At the HSE level, MoWTe4 (space group Pmm2) (remark: doubtful: it includes the strain energy of another functional's geometry) shows an energy of mixing from MoTe2 and WTe2 in the P-6m2 structure of -1.495 meV/atom.